Computed values

At the LAK on r2SCAN geometries level, zinc-blende SiC (3C, F-43m) with 3.12% Zn substitution on the C sublattice (1.5×10²¹ dopants/cm³) (periodically repeated neutral dopants, lattice constants fixed at the undoped r2SCAN values, no SOC) (remark: not checked against measurements) shows a computed host bandgap before doping of 2.134 eV.
At the r2SCAN-D4//ωB97X-D3(BJ) level, gaseous IrO(acac)(cod) (acac: acetylacetonate, cod: 1,5-cyclooctadiene) (remark: strong spin-orbit coupling is left out) shows a singlet–triplet energy difference (singlet minus triplet) of 44.8 kJ mol⁻¹.
At the r2SCAN+rVV10 level, the reaction NH3(g) → N(surface) + 3/2 H2(g) on Ru(10$\bar{1}$0) slab, initially bare, with N surface coverage of 13.1 atoms per square nanometre (surface unit cell of 0.92 nm²) (remark: this method missed its lab check; a rebuilt layer, which a real surface needn't reach; r2SCAN+rVV10's magnetism here may be an artefact) shows an average ΔE of reaction over the coverage range from zero to the present coverage of 0.64 eV.
According to rev-vdW-DF2, MoCp2Cl2 adsorbed on Mo(110) precovered with 3.4 C2H5 per nm² (1.75 nm² surface supercell) (remark: an adsorbed state may be short-lived; it may split as it lands) has a sum of net atomic Bader charges over the adsorbate of -1.62 e, a work function change upon adsorption, ΔΦ of 0.37 eV and a harmonic ν$_{max}$ of the adsorbate of 3156 cm^-1.
At the DFT (r2SCAN) level, the 12 O atoms (those within 4 Å of the defect) at an O vacancy (charge +2; the missing O was bonded to 2 Ga and 2 Zn; nearest metals Ga at 2.1 Å, Zn at 2.2 Å, Ga at 2.4 Å, Ga at 3.5 Å and Zn at 3.5 Å) in amorphous gallium-zinc oxide (2:1 Ga:Zn) (remark: not checked against measurements; a learned potential made the glass; includes a lasting rearrangement of the glass; without the cell's charged background, about 0.2 eV higher per unit of positive charge) shows an initial-state ⟨E$_{B}$(defect) − E$_{B}$(no defect)⟩ for the O 1s level of the same atoms of 0.14 eV.
At the r2SCAN-D4//ωB97X-D3(BJ) level, the gas-phase protolysis SiH(N(CH3)2)3 + CH3OH → Si(N(CH3)2)3(OCH3) + H2 shows a Δ$_{r}$H(298 K) of -117.4 kJ mol⁻¹.
According to HSE06 on r2SCAN geometries, a Zn atom (neighbours O at 1.86, 1.99 and 2.07 Å; H at 1.67 Å; nearest metal Zn at 2.56 Å; 1.67 Å from the defect) at an O vacancy holding two H (charge 0; as two H on metals; the missing O was bonded to 1 Ga and 3 Zn; nearest metals Zn at 2.0 Å, Ga at 2.2 Å, Zn at 2.3 Å, Zn at 2.3 Å and Ga at 3.3 Å) in amorphous gallium-zinc oxide (1:2 Ga:Zn) (remark: such values missed their lab check; a learned potential made the glass) has a ⁶⁷Zn NMR quadrupolar coupling parameter C_Q of -27.4 MHz and a η (EFG) of 0.63.
At the HSE06 ΔSCF on r2SCAN geometries level, the ($\mathrm{Zr_{Y}}$–$\mathrm{V_{O}}$) defect complex in cubic Y$_{2}$O$_{3}$ (Ia$\bar{3}$) (charge +1, on the Y site with 6 O at 2.25 to 2.33 Å, atom: Y with 5 O at 2.23 to 2.29 Å, 2.3 Å from the defect) (remark: such values missed their lab check, which had only other elements) shows an yttrium 3d core-electron binding energy minus its value at the same site in the defect-free lattice of 0.02 eV and an Y 3d XPS chemical shift vs. the mean of all yttrium sites in the defect-free crystal of 0.10 eV.
At the r2SCAN+rVV10 level, TMIn on the bare IrO$_{2}$(110) surface (coverage 0.83 per nm², reacted: split into InCH3 (on Ir and O), CH3 (on O) and CH3 (on Ir), 2 In-C bonds opened) (remark: distant slab atoms move, so it may depend on the cell's size; the thin slab distorts) shows a total Bader charge of the atoms originally in the adsorbate of 1.31 e and an adsorption-induced work function change of -1.29 eV.
At the ωB97M-V/SMD//B3LYP-D4 level, In–O bond scission in In(OH)$_{2}$(H$_{2}$O)-OIn(OH)$_{2}$(H$_{2}$O), a molecular model of In$_{2}$O$_{3}$, via acidic hydrolysis with H$_{3}$O⁺ in water (3 additional explicit water molecules, 1 M etchant, hydrolysis) (remark: this method missed its lab check; the metal has fewer neighbors than in many solids, so may react far more easily than its film; the metal may hold too few waters; ωB97M-V's barriers on metals are below measured ones; forms with a further bridge, which can be much lower, were left out) shows a gas-phase electronic contribution to ΔG‡ at 25 °C of 74.8 kJ mol⁻¹, a continuum solvation contribution to ΔG‡ at 25 °C of -22.6 kJ mol⁻¹, a zero-point energy contribution to the Gibbs free energy of activation at 25 °C of -7.0 kJ mol⁻¹, a thermal enthalpy contribution to ΔG‡ at 25 °C of 0.9 kJ mol⁻¹ and an entropy correction (-TΔS) to the Gibbs activation energy at 25 °C of -2.4 kJ mol⁻¹.
At the r2SCAN+rVV10 level, CH4 adsorbed on bare zinc-blende ZnS(110) (coverage 0.82 per nm², intact) shows a closest-contact distance between adsorbate C and surface Zn atoms not bonded to each other of 2.92 Å and a largest Δr(C–H) upon adsorption of 0.006 Å.
At the r2SCAN+rVV10 level, Si0.5Ge0.5(100)-(2×1), with one H on each dimer atom, after adsorbing 19.6 O per nm² (1.23 nm² cell) (remark: a rebuilt layer, which a real surface needn't reach; one random arrangement of the alloy) shows a mean Bader charge before modification of surface Si bonded to 4 O of the added atoms of 0.46 e and a final-state mean Bader charge of surface silicon bonded to 4 added O of 3.35 e.
According to r2SCAN-D4/SMD//B3LYP-D4, F⁻ attack on a Si(GeH$_{3}$)(OH)$_{2}$-GeH$_{3}$ cluster representing SiGe with Si–Ge bond rupture in aqueous medium (no further explicit waters, etchant at 1 mol/L, associative path) (remark: this method missed its lab check; with so few waters the barrier may be far off; ωB97M-V's barriers for Ge and SiGe are far above those from measured etch rates) has a Δ‡G at 25 °C (greatest increase from the reactants or any preceding local minimum) of 23.9 kJ mol⁻¹ and a lg(k/s⁻¹) per bond from Eyring theory at 25 °C and c(etchant) = 1 mol/L of 8.6.
According to DFT (r2SCAN), an added boron atom in amorphous W$_{2}$N (in one cell, at the highest saddle of the easiest endless path, with nearby atoms W 2.03, W 2.11, N 2.31, W 2.41, W 2.53 Å away, without zero-point energy) (remark: not checked against measurements; a cell of the glass isn't fully settled; the settled glass's own saddles weren't calculated, which makes the barrier unsure; for H in metallic glasses such barriers are mostly above the measured ones; a learned potential made the glass) has an activation energy of permeation per B atom, w.r.t. α-rhombohedral B of 1.33 eV and a diffusion barrier of 2.41 eV.
At the RPBE on rescaled rev-vdW-DF2 geometries level, Hf in place of one Mo atom 0.1 Å below the Mo/Si-terminated tetragonal MoSi2(110) surface (remark: the same calculation in rev-vdW-DF2 missed its lab check on pure metals) shows a substitutional formation energy E$_{form}$ (Hf supplied by solid hafnium, Mo removed to solid molybdenum) of -0.15 eV and a seg. energy (ref. like site at depth 4.6 Å, negative favors this site) of -1.21 eV.
At the HSE06 on r2SCAN+rVV10 geometries level, a CuInP2S6-type monolayer of CuGaP2Se6 (uniform polarization reversal at fixed lattice) (remark: not checked against measurements; not at this method's own saddle) shows an E$_{b}$ for polarization reversal of 93.94 meV per 10-atom cell.
At the r2SCAN+rVV10 level, a free-standing (001) slab of tetragonal (P42/nmc) Hf$_{0.5}$Zr$_{0.5}$O$_{2}$ with 8 cation layers (indexed with a = 3.6 Å, b = 3.6 Å, c = 5.2 Å, alternating Hf/Zr layers, coverage of 2 H$_{2}$O per 26 Å² surface cell on each side) (remark: the same calculation in HSE06 missed its lab check; it may have no barrier to the lower form; sensitive to the arrangement of H; only metastable; the k-mesh can miss a band edge) shows an ionization energy from the bulk VBM at the surface with the higher vacuum level of 6.23 eV and a bulk-based ionization potential (IP) of the surface with lower E$_{vac}$ of 5.41 eV.
At the G0W0@ωB97X-D3(BJ)//ωB97X-D3(BJ) level, gaseous TeO2Cl2 (name: dichlorodioxotellurium) (remark: not checked against measurements) shows an ionization energy of occupied level 8, counted from the highest, degenerate levels grouped of 16.3 eV, an ionization energy of occupied level 9, counted from the highest, degenerate levels grouped of 20.3 eV, an ionization energy of occupied level 10, counted from the highest, degenerate levels grouped of 26.7 eV, an ionization energy of occupied level 11, counted from the highest, degenerate levels grouped of 27.2 eV, an ionization energy of occupied level 12, counted from the highest, degenerate levels grouped of 29.5 eV and an ionization energy of occupied level 13, counted from the highest, degenerate levels grouped of 31.2 eV.
According to DFT (r2SCAN), Cu substituting for Si at the Σ9 (221)[1-10] symmetric tilt grain boundary in fluorite CoSi2 (substituting for Si 2.0 Å from the boundary plane, one solute atom per 1.27 nm²) (remark: not checked against measurements) has a ΔE$_{seg}$ from a substitutional site in bulk CoSi$_{2}$ (negative = attractive) of -0.61 eV.
At the r2SCAN+rVV10 level, one Ar atom in a-WO$_{3}$ (lowest-energy solute site in one amorphous cell, centred 3.17 Å from the nearest atom of the solute-free host, minimum solute–host separation r(Ar–O) = 3.24 Å) (remark: not checked against measurements; a learned potential made the glass; its cells are open ones, with large voids) shows a solution energy E$_{sol}$ (gas-phase reference, negative = bound) of -0.28 eV and an E$_{sol}$(with ZPE) − E$_{sol}$(without ZPE) of 0.01 eV.
According to hybrid DFT (HSE06), near-interface Si dangling bond (Si_3 back-bonds) with added SH, HfO$_{2}$ on Si(001) (0.7 Å deep in Si, interface 2, bottom Si(001)/HfO$_{2}$ interface) (remark: one site in one model; the site was built around H, so may be tight; a lower structure may be missing; the passivant also bonds to other atoms; a nearby site is lower; a lower state of another sort isn't counted; its depth differs with its charge; not checked against measurements) has a passivation reaction energy (negative if exothermic) exchanging atoms with orthorhombic S8 and H2 molecules (Fermi level at mid-gap of Si) of -1.73 eV and a passivation reaction energy ΔE$_{r}$ (products minus reactants, H$_{2}$S source, 1/2 H$_{2}$ by-product, E$_{F}$ at mid-gap of Si) of -1.31 eV.
According to rev-vdW-DF2, an ordered monolayer of the thiol C6H5F9S (R-SH → RS* + ½ H2, R = 1H,1H,2H,2H-perfluorohexyl) on unmodified TiN (100) surface (2.8 molecules per square nanometre, with 1 in the computational cell) (remark: this kind of calculation missed its lab check; such changes were mostly too negative) has a Φ$_{coated}$ − Φ$_{uncoated}$ of 1.41 eV.
According to hybrid DFT (HSE06), the ($\mathrm{Ge_{Zr}}$–$\mathrm{O_{i}}$) defect complex in monoclinic ZrO$_{2}$ (P2$_{1}$/c) (spin-1/2 center with charge +1 and roughly C1 symmetry) has a total germanium spin population of 0.00 electrons, a total oxygen spin population of 1.01 electrons and a total zirconium spin population of -0.01 electrons.
According to DFT (r2SCAN), an O atom (bonded to 2 In and 1 Zn; 3.28 Å from the defect) at interstitial H (charge +1; as a hydroxyl; nearest metals In at 2.6 Å, Ga at 2.6 Å, In at 2.7 Å, In at 3.1 Å and In at 3.2 Å) in amorphous multicomponent oxide with In, Ga and Zn cations in a mole ratio of 2:1:3 (remark: not checked against measurements; a learned potential made the glass; includes a lasting rearrangement of the glass; without the cell's charged background, about 0.2 eV higher per unit of positive charge; with the core hole its sign may differ) has an initial-state O 1s binding energy relative to the average for oxygen in the defect-free film of -0.28 eV and an initial-state O 1s core-level binding energy shift relative to the same atom in the defect-free structure of -0.06 eV.
According to r2SCAN on r2SCAN+rVV10 geometries, a C atom (bonded to 3 H and N; one of 4 alike) of intact adsorbed Zr(NEtMe)4 on uncovered (111) face of iridium (0.63 nm⁻² coverage) has a ground-state partial charge on C from Bader analysis of 0.28 e, a Bader charge on C in the core-hole state, including the charge of the hole of -0.79 e, a number of electrons gained by the adsorbate on core-hole formation from Bader analysis, which overestimates the charge transfer of 0.51 and a range of initial-state C 1s core-level shifts among like atoms (max − min) of 0.38 eV.
According to r2SCAN on HSE06 geometries, the ($\mathrm{Y_{Hf}}$–$\mathrm{Zr_{Hf}}$) defect complex in monoclinic HfO$_{2}$ (charge 0, spin 1/2, about C1 symmetry, nucleus: O with 3 Hf at 2.05 to 2.17 Å, 2.62 Å from the atom with the most spin) (remark: in a test radical the isotropic part was over 25% off the all-electron value) has an isotropic part of the ¹⁷O hyperfine tensor of -20.0 MHz and an anisotropic ¹⁷O hyperfine coupling constant b (A∥ = a + 2b) of -18.3 MHz.
According to HSE06 + one-dimensional multiphonon theory, Pd on Ge's site in diamond-cubic Ge (Fd-3m) (net spin 1 μB at charge +1 and 0 μB at charge 0) (remark: the spin is unsure; such values missed their lab check badly, and real capture can be far faster) has a σ$_{p}$ (direct multiphonon, 300 K, q = 0) of 2.1e-14 cm², a σ$_{p}$ (direct multiphonon, 150 K, q = 0) of 2.6e-14 cm², a σ$_{p}$ (direct multiphonon, 450 K, q = 0) of 1.7e-14 cm², a nonradiative hole capture coefficient at room temperature, direct multiphonon emission, for a centre initially in charge state 0 of 4e-07 cm³/s and a thermal activation energy of σ$_{p}$ near 300 K, hole capture by the defect in charge state 0 of -0.01 eV.
At the HSE06 on r2SCAN+rVV10 geometries level, polar o-Hf$_{0.5}$Zr$_{0.5}$O$_{2}$ co-doped with cation-site Al (6.25%) and anion-site Cl (3.12%) (zero stress, single Hf$_{15}$Zr$_{15}$Al$_{2}$O$_{62}$Cl$_{2}$ SQS, homogeneous polarization switching via Pbcm, O ions crossing the cation planes) shows a computed band-gap energy (at the transition state) of 5.41 eV.
According to DFT (r2SCAN), WC-type TaN with O substituted on N sites at the (10$\bar{1}$2) twin boundary (energetically preferred site, 0.69 nm² of boundary area per solute atom) has a shortest O-Ta distance from the solute of 2.17 Å, a shortest O-N distance from the solute of 2.80 Å, a net Bader charge of the O solute of -1.32 e and a Voronoi cell volume of the O solute of 12.0 Å3.
At the hybrid DFT (HSE06) level, near-interfacial oxygen vacancy in the HfO$_{2}$/Ge(001) system (0.2 Å into the amorphous HfO2 from interface 2, the lower (001) face of Ge against HfO2, at a site bonded to 2 Ge + 1 Hf) (remark: one site in one model; one charge is only metastable; includes a wider rearrangement of the stack; this method missed its lab check; includes rebonding) shows a vertical CTL (-1 → 0) referenced to the Ge VBM of 0.93 eV, a Franck-Condon shift in the final state of the -1 → 0 charge transition of 0.62 eV and a 1D configuration coordinate offset ΔQ, charge states 0/-1 of 17.8 amu^½ Å.
According to ωB97M-V//ωB97X-D3(BJ), the gas-phase protolysis RuCp2 + HBr → RuCpBr + CpH (remark: this method missed its lab check on transition metals' reaction enthalpies) has a Δ$_{r}$H(298 K) of 181.5 kJ mol⁻¹, a ΔG$_{rxn}$ (100 °C, 1 bar) of 151.9 kJ mol⁻¹, a ΔG$_{rxn}$ (200 °C, 1 bar) of 144.6 kJ mol⁻¹, a ΔG$_{rxn}$ (300 °C, 1 bar) of 137.5 kJ mol⁻¹ and a ΔG$_{rxn}$ (400 °C, 1 bar) of 130.7 kJ mol⁻¹.
According to hybrid DFT (HSE06), C_O with added H near the a-HfO$_{2}$/a-InGaZnO$_{4}$ interface (at a depth of 1.0 Å in amorphous InGaZnO$_{4}$ from interface 2) (remark: one site in one model; this method missed its lab check) has an isotropic C$\bar{1}$3 hyperfine coupling of the atom with the most spin at charge state +2 of 60.6 MHz.